Calculated properties

crystal; space group; system; theory; remark; result
HfTa2NbN4; P3m1; neutral Ta vacancy (site 2 of 2), 32-atom cell; MS-PBEl; -; mean density of states in a window of roughly ±0.4 eV centred on E_F 0.270 states/eV per atom
La3Pt4Zn2Cd2; Imm2; -; BEEF-vdW; -; mean density of states in a window of roughly ±0.4 eV centred on E_F 0.542 states/eV per atom
tetragonal AsCaNi4P2; P4/mmm, tetragonal; -; HSE06; -; mean density of states in a window of roughly ±0.4 eV centred on E_F 0.406 states/eV per atom
Ti2ZnN; P63/mmc; Si substituting for Zn, 25% Si; TM; -; mean density of states in a window of roughly ±0.4 eV centred on E_F 0.513 states/eV per atom
Cu2ZnGeS2Te2; Fmm2; -; SG4; -; mean density of states in a window of roughly ±0.4 eV centred on E_F 0.160 states/eV per atom
monoclinic ordered Mn2Co4AlSn0.5Si0.5; C2/m, monoclinic; -; LDA; -; "mean density of states in a window of roughly ±0.4 eV centred on E_F 0.555 states/eV per atom; spin polarization near E_F 54.99 %; largest atomic spin magnetic moment 2.783 μ_B"
monoclinic B2Ba3Rh7; C2/m, monoclinic; neutral vacancy on the boron sublattice (VB), 36 atoms per supercell; r2SCAN+D3(BJ)+SOC; -; mean density of states in a window of roughly ±0.4 eV centred on E_F 0.859 states/eV per atom
W5Si3; C2/c; Hf substituting for W (15-fold site), 1 in 20; HSE06; -; mean density of states in a window of roughly ±0.4 eV centred on E_F 0.377 states/eV per atom
monoclinic Co3FeIr4; C2/m, monoclinic; -; PBEsol; doubtful: it relaxed to a cell whose proportions differ from the given one's by over 8%; "mean density of states in a window of roughly ±0.4 eV centred on E_F 1.300 states/eV per atom; spin polarization near E_F 2.11 %; largest atomic spin magnetic moment 2.025 μ_B"
orthorhombic Mo5Ta6W; Immm, orthorhombic; -; v2-sregTM; -; mean density of states in a window of roughly ±0.4 eV centred on E_F 0.772 states/eV per atom
trigonal Ge4Ir; P3_121, trigonal; scandium substituting for iridium (ScIr), 11.1% Sc substitution; PBEsol; -; mean density of states in a window of roughly ±0.4 eV centred on E_F 0.297 states/eV per atom
Y3Ag2Si4; C2/m; -; r2SCAN+rVV10+SOC; -; mean density of states in a window of roughly ±0.4 eV centred on E_F 0.343 states/eV per atom
cubic OPo2S3; Pn-3m, cubic; -; rSCAN; -; mean density of states in a window of roughly ±0.4 eV centred on E_F 0.278 states/eV per atom
trigonal AgAl3Ge2Sc3; P31m, trigonal; neutral vacancy on the aluminum sublattice (VAl), 27 atoms per supercell; MN12-SX; -; mean density of states in a window of roughly ±0.4 eV centred on E_F 0.368 states/eV per atom
BaZn2GaP; I4mm; Cs substituting for Ba, 1 in 5; r²SCAN; -; mean density of states in a window of roughly ±0.4 eV centred on E_F 0.187 states/eV per atom
triclinic MgSnTaZn; P-1, triclinic; -; HSE06; -; mean density of states in a window of roughly ±0.4 eV centred on E_F 0.431 states/eV per atom